Calculated properties

α-cristobalite SiO₂(101) with a single-silanol density of 4.9 nm⁻², reaction O-SiH2I* + H → O-SiH2* + HI (ligand's removal by a hydrogen atom; following O-H* + SiH2I2 → O-SiH2I* + HI; the grafted Si is bonded to one O of the surface), slab area 1.63 nm² per cell
functional: HSE06-D3(BJ)//r²SCAN+rVV10 with a ωB97M-V cluster correction
remark: not checked against measurements; no saddle was found
reaction barrier with respect to the adsorbed initial state: 0.36 eV
effective barrier with desorption included (largest climb from any state to a later one along the reaction path): 0.48 eV

AlN(10-10) with NH₂ and H coadsorbed one per site on all first-layer Al and N atoms respectively, band of the rock of CH2 bonded to C and N (mixed with the rock of CH3 bonded to C; the lower in wavenumber of 2 such; one mode per cell) at the reacting site after the step N-H* + Hf(NEtMe)4 → N-Hf(NEtMe)3* + HNEtMe, supercell cross-section 0.9 nm²
functional: rev-vdW-DF2
remark: the product may have lower forms
harmonic frequency: 787 cm-1

a free-standing (110) film of 6 cation layers cut from tetragonal (P42/nmc) HfO2, indexed on a 3.6 × 3.6 × 5.2 Å cell, at +1.5% biaxial strain, bare, held to its symmetry
functional: r²SCAN+rVV10
remark: not checked against measurements; keeps its phase only while its symmetry is held; the k-mesh can miss a band edge
χ (bulk CBM, two-surface average): 3.00 eV

TiN (100), bare, reaction BuCCH → C6H9* + H* (by C-H scission, on the surface's metal atoms; BuCCH = 1-hexyne), simulation cell cross-section 1.16 nm²
functional: r²SCAN+rVV10
Bader atomic charge of the C atom taking part in the reaction, at the transition state: -0.41 e
Bader atomic charge of the H atom taking part in the reaction, at the transition state: -0.28 e

Ti₅Si₃(0001) slab with one C atom substituted at the Si site 5.1 Å below its Si/Ti-terminated surface
functional: r²SCAN+rVV10 on rescaled rev-vdW-DF2 geometries
remark: the same calculation in rev-vdW-DF2 missed its lab check on pure metals; the slab may have a lower magnetic state
substitutional incorporation energy (C supplied by gaseous CH₄ minus 2 H₂, displaced Si going to crystalline Si): 3.19 eV

(10-10)-oriented wurtzite ZnO with 3.0 HBr/nm² adsorbed on a previously adsorbate-free surface, removal of one surface atom as H2O(g), 1.34 nm^2 surface supercell
functional: r²SCAN+rVV10
remark: not checked against measurements; an upper bound
E_removal (easiest site found, any ligands from the surface): 3.34 eV

antipolar o-ZrO₂ (Pbca) with 6.25% Sc cation substitution compensated by 1.56% vacancies on the O sublattice, cell and ions relaxed to zero stress, single Zr₃₀Sc₂O₆₃ SQS cell
functional: r²SCAN+rVV10
average AIM (Bader) charge of Sc: 2.11 e
average AIM (Bader) charge of Zr: 2.69 e
average AIM (Bader) charge of O: -1.35 e

clean RuAl(110) slab, Ru atom (in C8H10O2Ru; bonded to 6 C, and to 2 Al of the surface) of reacted tricarbonyl(2,3-dimethylbutadiene)ruthenium (split into C8H10O2Ru (on Al and Ru) and CO (on Ru)), adsorbate coverage of 1.00 per nm²
functional: PBEsol ΔSCF on r²SCAN+rVV10 geometries
remark: its lab check passed, but had no case like this; other products may be lower; less sure for a transition metal in a compound
ΔBE(Ru 3d5/2) vs. the substrate peak: 1.04 eV

pristine W(110), HfCl4 adsorbed on a full inhibitor layer of ethanol (bound by EtOH → C2H5O* + ½ H2; 6.7 per nm²), less one molecule per cell,, 10 Pa gas pressure, 1.48 nm² cell
functional: transition-state theory on r²SCAN+rVV10
remark: not checked against measurements; it binds more strongly between the inhibitors; rates may be too high at low temperature; the reference layer relaxed to a lower form; with estimated vibrations
log10(equilibrium coverage) of the molecularly adsorbed species at 250 °C, as a fraction of sites and with reactions neglected: -9.7

silicon, C_Si-Crᵢ complex, charge 0, spin 2, about Cs symmetry, nucleus: Si with 4 Si at 2.36 Å, 3.3 Å from the atom with the most spin
functional: HSE06
remark: the isotropic part lacks core polarization
²⁹Si principal hyperfine coupling constant (smallest in magnitude): -7.78 MHz
²⁹Si hyperfine parameter A2 (principal values ordered by magnitude): -8.57 MHz
²⁹Si HF tensor principal value Aii (largest in magnitude): -9.12 MHz

reaction HCN* → CH* + N* on Ir(111) precovered with 5.8 CH per nm², cell cross-section 1.03 nm^2
functional: harmonic transition-state theory on optB88-vdW//rev-vdW-DF2
remark: the same calculation in rev-vdW-DF2 missed its lab check on clean surfaces' barriers
base-10 logarithm of the forward reaction rate constant in s⁻¹ at 200 °C: -2.5
base-10 logarithm of the forward reaction rate constant in s⁻¹ at 300 °C: 0.1
base-10 logarithm of the forward reaction rate constant in s⁻¹ at 400 °C: 2.0
log₁₀(k_−1/s⁻¹), reverse step, per site with θ = 1 for each reacting adsorbate, T = 300 °C: -2.4
log10 of the reactive sticking probability at 300 °C, assuming no blocking by the layer: -9.0

underdense amorphous InGaZnO₄ of density 5.53 g/cm³, Ga atom (with a share of the trapped electrons; neighbours O at 1.87, 1.87 and 1.93 Å; nearest metal In at 2.59 Å; 1.82 Å from the defect) at an O vacancy (charge 0; the missing O was bonded to 3 In and 1 Ga; nearest metals In at 1.5 Å, Ga at 1.8 Å, In at 2.6 Å, In at 2.7 Å and Ga at 3.2 Å)
functional: r2SCAN
remark: not checked against measurements; a learned potential made the glass; includes a lasting rearrangement of the glass; with the core hole its sign may differ
initial-state chemical shift of the Ga 1s binding energy from its mean in the defect-free film: 0.17 eV
Ga 1s binding energy shift in the initial-state approximation, relative to the same atom without the defect: -0.11 eV

Mo-substituted ZrO₂ in the antipolar orthorhombic Pbca structure with 6.25% dopant and 3.12% compensating vacancies, both on the cation sublattice, cell and ions relaxed to zero stress, single Zr₂₉Mo₂O₆₄ SQS cell
functional: HSE06 on r²SCAN+rVV10 geometries
remark: not checked against measurements
theoretical bandgap (counting any defect levels): 3.34 eV

aqueous conversion of [VOCl2(OH)(H2O)2] (distorted octahedral, singlet) to [VOCl2(OH)(H2O)] (square pyramidal, singlet), mass-balanced with liquid-phase water
functional: LC-ωPBE-D3(BJ)/SMD//B3LYP-D4 with no outer waters
remark: not checked against measurements
standard-state Gibbs free energy change (25 °C): 4.4 kJ mol⁻¹

electron-impact ion-pair formation from gas-phase RuO(OH) giving Ru(OH)⁺ and O⁻
functional: ωB97M-V//ωB97X-D3(BJ)
remark: not checked against measurements; unsure, as CCSD(T) disagrees; a ground state's spin is unsure
0 K thermochemical limit for the reaction: 11.29 eV

disilicon dinitride oxide (Cmc2₁), point defect Re_Si
functional: DD-RSH-CAM
remark: spin-orbit coupling matters here, and is left out; less sure for a partly filled d or f shell; a charge may not be stable; the carriers may be the host's own; the host's gap may be too wide
E(+2/+3) - E_VBM: 0.10 eV
E_CBM - E(+2/+3): 8.01 eV

zinc-blende AlAs (F-43m), As on Al's site, in its lowest form at each charge
functional: DD-r²SCAN
remark: not checked against measurements
E(+1/+2) - E_VBM: 0.72 eV
pressure dependence of the (+2/+1) level above EV, d(ET − EV)/dP: 20 meV/GPa
rate of change with pressure of EC − ET for the (+2/+1) level: -38 meV/GPa

intermediate in the aqueous cleavage of the Si-O bond of SiH-O at a corner of the cage Si4O6, whose other corners bear H (a cluster model of hydrogen silsesquioxane) by acid hydrolysis with H3O⁺, 3 further explicit waters, etchant at 1 mol/L, associative path; at this point: adduct
functional: B3LYP-D4/C-PCM
internuclear distance of the scissile Si–O bond to the leaving group: 1.797 Å

aqueous cleavage of the Si-F bond of Si(OSiH3)3-F (a cluster model of fluorinated SiO2) by HO2⁻ (keeping its O-O bond), 3 additional explicit water molecules, 1 M etchant, associative mechanism
functional: ωB97M-V/C-PCM//B3LYP-D4
remark: this method missed its lab check; the vibrations don't confirm a saddle
first transition-state free energy referenced to the reactants at infinite separation (silicon–oxygen bond formation, 25 °C): 25.6 kJ mol⁻¹

aqueous-phase hydrolysis by H2O of the Si–O bond of the SiO_xN_y model cluster Si(NHSiH₃)₂(OH)-OSiH₃, 3 additional explicit water molecules, pure water, associative mechanism
functional: ωB97M-V/C-PCM//B3LYP-D4
remark: this method missed its lab check; in ωB97M-V/SMD it lies below a neighboring minimum, so is no barrier from that side
free energy of TS1 with respect to the isolated reactants at 25 °C (Si–O formation with 2 H transfers): 92.1 kJ mol⁻¹
free-energy change from the separated reactants to the second transition state (Si–O bond scission accompanied by hydrogen transfer) at 25 °C: 95.1 kJ mol⁻¹

InAl7N8 (Cm), Sb on In's site, an ordered alloy
functional: HSE06
nearest-neighbour Sb–N distance, charge state +2: 1.96 Å
Sb off-site displacement, q = +2: 0.02 Å
nearest-neighbour Sb–N distance, charge state +1: 2.03 Å
Sb off-site displacement, q = +1: 0.10 Å
nearest-neighbour Sb–N distance, charge state 0: 2.05 Å
Sb off-site displacement, q = 0: 0.05 Å

hydrogen interstitial (H_i) in amorphous In-Ga oxide with In:Ga = 1:1
functional: DD-PBE0
remark: a learned potential made the glass; leaves out levels buried in the valence band
std. dev. over sites of the occupied H KS level, charge -1: 0.24 eV

Me-amd-covered Ru(10-15), 1.35 nm² cell, Me-amd: N,N'-dimethylacetamidinate
functional: rev-vdW-DF2
remark: not checked against measurements; at best metastable in rev-vdW-DF2; a forced packing, past saturation
E_f/adsorbate (mean) at 5.9 per nm², gas references CH₄, NH₃ and H₂: 5.08 eV

bare Mo(110), reaction MoO2(acac)2 → C10H13MoO6* + H* (by C-H scission; MoO2(acac)2 = bis(acetylacetonato)dioxomolybdenum) at a full inhibitor layer of butanethiol (bound by BuSH → C4H9S* + ½ H2; 5.9 per nm²), less one molecule per cell,, 1.54 nm² cell
functional: rev-vdW-DF2//r²SCAN+rVV10
remark: not checked against measurements; a product has no bond to the surface, and might desorb
ΔE, separated reactants → adsorbed products: 0.23 eV